Computed values

We ran HSE06+D3(BJ) on V₂ZrHf₂Se₁₀ [No. 12] and found that its total magnetic moment per atom is 0.2 Bohr magnetons per atom.
When substitutional tantalum on the tungsten site (TaW) (next to 6 Ti and 8 W) in W₅Ti₂ [No. 166] (x_Ta = 2.86%) is calculated with r2SCAN, the N(E) within ~0.4 eV of E_F is 0.838 states/eV per atom.